{"formula": "amorphous oxide with a metal composition of In:Ga:Zn = 2:3:1", "case": "O atom (bonded to 2 In, 1 Ga and 1 Zn; 2.94 Å from the defect) at interstitial H (charge +1; as a hydroxyl; nearest metals Ga at 2.3 Å, Ga at 2.6 Å, In at 2.6 Å, In at 3.0 Å and Ga at 3.0 Å)", "xc": "DFT (r2SCAN)", "remark": "not checked against measurements; a learned potential made the glass; without the cell's charged background, about 0.2 eV higher per unit of positive charge; with the core hole its sign may differ", "initial-state contribution to the O 1s binding energy shift from the average over O atoms in the defect-free film [eV]": 0.23, "initial-state ΔBE(O 1s) vs. the same atom without the defect [eV]": -0.05}
{"formula": "wurtzite ZnO", "sg": "P6_3mc", "case": "Mg_i, q = +2, n_def = 1 × 10²⁰ cm⁻³, no scattering by free carriers", "xc": "r2SCAN + T-matrix and Boltzmann transport", "remark": "this method missed its lab check on dopants that give free carriers; the defect's scattering is probably a little low; rough, as an atom is too loosely held to be harmonic", "lattice thermal conductivity perpendicular to the c axis at 300 K [W m⁻¹ K⁻¹]": 27.1, "lattice contribution to the thermal conductivity in the c direction at 300 K [W m⁻¹ K⁻¹]": 25.1}
{"formula": "diffusion of the interstitial B along the coincidence interface of C54 TiSi2(001) with Si-terminated 3C-SiC(111)", "case": "lattice-matched with 3:7 surface cells at a relative rotation of 10.7°, SiC lattice strained 1.6% and 1%, lattice parameters ordered a < b < c", "xc": "DFT (PBEsol)", "remark": "the same calculation in r2SCAN missed its lab check; an idealized interface", "migration barrier along [110] [eV]": 1.78, "E_m in the plane, perpendicular to [110] [eV]": 1.78, "migration barrier along the easiest direction, referenced to bulk [eV]": 0.03, "migration barrier in the easiest direction minus the bulk's, plus the segregation energy [eV]": -0.36}
{"formula": "reaction Cu(hfac)* → Cu(CF3C(O)CC(CF3)O)* + H* on Al/Cu-terminated η2-CuAl(001) (axes b < c < a)", "case": "hfac: hexafluoroacetylacetonate", "xc": "rev-vdW-DF2", "remark": "the barrier may be too low, as DFT didn't follow the whole path; a much lower path may exist", "stretched C-H bond length in the TS geometry (bond breaking) [Å]": 1.51, "magnitude of the imaginary vibrational wavenumber at the saddle point, slab kept rigid [cm-1]": 896, "net adsorbate charge at the transition state from Bader analysis [e]": -2.25, "ZPVE correction to the forward barrier height [eV]": -0.18}
{"formula": "rock salt AlN with Mg on 25% of the cation sites and Ge on 25% of the cation sites", "case": "stress-free, one quasi-random Al24Mg12Ge12N48 cell", "xc": "HSE06 on r2SCAN+rVV10 geometries", "remark": "the same calculation in r2SCAN+rVV10 missed its lab check", "ΔE vs. wurtzite (B4) [meV per formula unit]": 355.0}
{"formula": "dissociation of adsorbed SiH3Cl into adsorbed SiH2Cl and adsorbed H on Ni-terminated δ-Ni2Si(100), axes ordered b < a < c, at a CO precoverage of 5.7 nm⁻²", "case": "slab cell with a surface area of 1.05 nm²", "xc": "rev-vdW-DF2", "remark": "this method missed its lab check on clean surfaces' barriers; the layer rearranges into a higher form than its reference, and a lower one may exist", "transition-state energy relative to the separately adsorbed products [eV]": 0.04, "transition-state energy referenced to the vapor-phase reactant [eV]": -1.34, "transition-state energy relative to that on the clean surface, both referenced to the gas phase [eV]": 0.46}
{"formula": "reaction Si(CH3)3(OCH(CH2N(CH3)2)(CH3))* → dmap* + Si(CH3)3* on Cu(111)", "case": "dmap: 1-dimethylamino-2-propoxide", "xc": "RPBE//rev-vdW-DF2", "remark": "not checked against measurements", "Δ_rE for separately adsorbed species [eV]": 0.99}
{"formula": "near-interface Si vacancy in SiO2/Si0.75Ge0.25(110) with the Si0.75Ge0.25 strained to match Si", "case": "6.5 Å into Si0.75Ge0.25 from interface no. 2, site having 2 Ge and 2 Si atoms as bonding partners", "xc": "hybrid DFT (HSE06)", "remark": "one site in one model", "net spin magnetic moment in charge state -2 [μ_B]": 0.00, "shortest Si-Ge distance across the vacancy in charge state -2 [Å]": 2.81}
{"formula": "the reaction SiBr2* → SiBr* + Br* on Sc/Si-terminated ScSi(010) (axes c < a < b)", "xc": "RPBE//rev-vdW-DF2", "remark": "no saddle was found on the path", "energy barrier of the proposed pathway from the adsorbed reactant [eV]": 0.00, "barrier along the proposed path, relative to the gas-phase reactant [eV]": -2.55}
{"formula": "amorphous oxide with a metal composition of In:Ga:Zn = 3:1:1", "case": "In atom (bonded to 5 O; to 6 O without the defect; 2.58 Å from the defect) at an O vacancy (charge 0; the missing O was bonded to 4 In; nearest metals In at 1.9 Å, In at 2.3 Å, In at 2.6 Å, In at 2.6 Å and In at 2.8 Å)", "xc": "DFT (r2SCAN)", "remark": "such values missed their lab check, which had only other elements; a learned potential made the glass; it may ionize in a larger cell", "C_Q (e²qQ/h) of ¹¹⁵In [MHz]": -257, "electric field gradient asymmetry parameter": 0.63}
{"formula": "unsupported (110) slab of rutile SnO2 (space group P42/mnm) containing 2 cation layers", "case": "clean surface", "xc": "r2SCAN+rVV10", "remark": "not checked against measurements; the k-mesh can miss a band edge", "E_vac − E_CBM(bulk) averaged over both faces [eV]": 6.56}
{"formula": "HfSiO4 with an amorphous structure", "case": "reaction Si-O + CH3OH → Si-OCH3 + H-O of one molecule with one Si-O bond, one bond selected for low E_TS, r = 1.6 Å, CN(attacked Si) = 4 O, CN(leaving O) = 2 Si, θ(Si–O–Si) = 130°", "xc": "PBE0-D3(BJ) on r2SCAN+rVV10 geometries", "remark": "a learned potential made the glass", "computed band gap at Γ of the host cell before the molecule is added [eV]": 6.72}
{"formula": "wurtzite GaN", "sg": "P6_3mc", "case": "(Li_Ga–Sn_Ga) defect complex, global-minimum configuration found for each charge state", "xc": "DD-r2SCAN", "remark": "not checked against measurements", "relaxation volume of the defect with charge -1, electron chemical potential at the VBM [Å³]": 6.8, "defect relaxation volume in charge state -1 at E_F = E_CBM [Å³]": 0.8, "dΔE_f/dε for (001) in-plane biaxial strain (positive in tension), q = -1, ε_F = 0 at the VBM [meV/%]": -141, "strain sensitivity of the defect formation energy under [100] uniaxial tensile stress, signed minimum over orientations (q = -1, Fermi level at VBM) [meV/%]": -48, "upper limit over orientations of the formation energy vs. tensile strain slope, uniaxial stress along [100], charge -1, Fermi energy at the valence band edge [meV/%]": -46}
{"formula": "C2/m β-Ga2O3 with 4.17% Lu-for-Ga substitution (1.6×10²¹ dopants per cm³)", "case": "ordered neutral dopants, site CN = 6 (O neighbors), undoped-host lattice (r2SCAN), site sym. m, w/o SOC", "xc": "TASK on r2SCAN geometries", "remark": "the same calculation in HSE06 missed its lab check", "computed Δ(E_C − E_V) on doping for the host-like band edges [eV]": 0.157}
{"formula": "Ru(0001) (clean surface)", "case": "N atom (in C8H24N4Ta; bonded to 2 C and Ta; N-C 1.44 Å, N-Ta 2.07 Å) of reacted Ta(NMe2)5 (split into C8H24N4Ta (on Ru) and C2H6N (on Ru)), 0.99 nm⁻² coverage", "xc": "PBEsol ΔSCF on r2SCAN+rVV10 geometries", "remark": "not checked against measurements; other products may be lower; the hole is probably overscreened in this small cell; a charge-transfer final state, so the main line may lie higher", "core-level N 1s binding-energy shift (relative to N bonded to 2 C and Ta in gaseous Ta(NMe2)5, a mean over 5 such atoms, after adding the adsorbate-free surface's work function) [eV]": 0.25}
{"formula": "fifth intermediate in the aqueous cleavage of the Si-N bond of Si(NHSiH3)(NH2)2-NHSiH3 (a cluster model of silicon nitride) by water", "case": "3 further explicit waters, in pure water, associative path; at this point: adduct", "xc": "B3LYP-D4/C-PCM", "silicon–nitrogen separation along the bond to the leaving group [Å]": 2.111, "silicon–oxygen distance in the new bond [Å]": 1.609, "∠(new bond, bond to LG) [°]": 91}
{"formula": "reactant complex of the gas-phase reaction MoH2Cp2 + Si(OCH3)(OSiH3)3 → MoH2(CH3O)Cp + Si(OSiH3)3(cyclo[CHCHCHCHCH])", "case": "singlet; second reactant: a molecular model of a methoxy group; surface modeled: silica", "xc": "ωB97X-D3(BJ)", "separation of the silicon and carbon atoms between which the reaction forms a bond [Å]": 4.20, "Mayer bond order of the Si–C bond formed in the reaction": 0.00}
{"formula": "cubic Y2O3", "sg": "Ia-3", "case": "Ca on Y's site next to Ge on Y's site, charge +2, spin 1, on the Y site with 6 O at a mean 2.28 Å and the Y site with 6 O at a mean 2.28 Å, about C1 symmetry, nucleus: O with 2 Y at 2.24 to 2.29 Å and 1 Ca at 2.38 Å, with the most spin", "xc": "r2SCAN on HSE06 geometries", "remark": "in a test radical the isotropic part was over 25% off the all-electron value", "¹⁷O isotropic hyperfine coupling constant [MHz]": -44.1, "¹⁷O anisotropic HFCC A_aniso (A∥ = A_iso + 2A_aniso) [MHz]": -58.6}
{"formula": "NbSi2", "sg": "P6_222", "case": "one C atom captured by the Si monovacancy, nearest neighbors of C: 3 Si", "xc": "RPBE on rescaled r2SCAN geometries", "remark": "not checked against measurements", "binding energy of interstitial carbon to the vacancy excluding ZPE (positive for attraction) [eV]": 1.69, "C–vacancy binding energy (relative to interstitial C, positive for attraction, with r2SCAN ZPE correction) [eV]": 1.68}
{"formula": "α-cristobalite SiO2(101) surface with 4.9 single silanol groups per nm²", "case": "band of the Si-O stretch of O bonded to In and Si (one mode per cell) at the reacting site before the step In-O-H* + HfCl4 → In-O-HfCl3* + HCl (earlier: InMe3 binds at O-H and loses Me as CH4, then H2O replaces the grafted group's Me with OH, releasing CH4 (twice)), 1.6 nm² per periodic cell", "xc": "DFT (PBEsol)", "remark": "not checked against measurements; rough, from few k-points", "infrared band strength per cell, summed over the two in-plane axes [km/mol]": 51}
{"formula": "the reaction Si2H6* → SiH3SiH2* + H* on Rh(111) precovered with 2.5 Me-amd per nm²", "case": "1.57 nm² cell, Me-amd: N,N'-dimethylacetamidinate", "xc": "r2SCAN+rVV10//rev-vdW-DF2", "remark": "the same calculation in rev-vdW-DF2 missed its lab check on clean surfaces' barriers; it may split as it lands; the saddle has no imaginary mode on a rigid slab; the saddle is mainly another motion than the bond's breaking; the slab's lower magnetic state isn't used; further bonds break past the saddle", "activation energy from the adsorbed reactant [eV]": 0.14}
{"formula": "amorphous gallium-zinc oxide (1:2 Ga:Zn)", "case": "O atom (neighbours Zn at 1.90 Å (which has 4 O), Zn at 1.96 Å (4 O), Zn at 2.03 Å (3 O), Zn at 2.20 Å (4 O); 2.67 Å from the defect) at an O vacancy with one H 2.8 Å away (charge -1; as H on metal; the missing O was bonded to 3 Ga; the metals nearest to the vacant site are Ga at 1.5 Å, Ga at 1.6 Å, Ga at 2.5 Å, Zn at 3.3 Å and Zn at 3.7 Å)", "xc": "HSE06 ΔSCF on r2SCAN geometries", "remark": "not checked against measurements; a learned potential made the glass; metals trap two of the electrons, and in HSE06 such forms are almost never as stable as charge +1; without the cell's charged background, about 0.2 eV higher per unit of positive charge", "oxygen 1s core-level binding energy minus its mean value in the film without defects [eV]": -0.52}
{"formula": "gaseous MgCp(SiH3)⁺", "case": "doublet, cation of: (cyclopentadienyl)(silyl)magnesium", "xc": "ωB97X-D3(BJ)", "magnesium–carbon distance (centre to ligand) [Å]": 2.237, "Mg–Si distance [Å]": 2.874, "Cp–Mg–Si bond angle [°]": 177}
{"formula": "amorphous In-Zn oxide (In:Zn = 5:1)", "case": "In atom (bonded to 6 O at 2.12 to 2.40 Å), defect-free, quenched sample 7", "xc": "LAK on r2SCAN geometries", "remark": "such values missed their lab check, which had only other elements; a learned potential made the glass; the sign means little, as η is near 1", "C_Q (e²qQ/h) of ¹¹⁵In [MHz]": 218}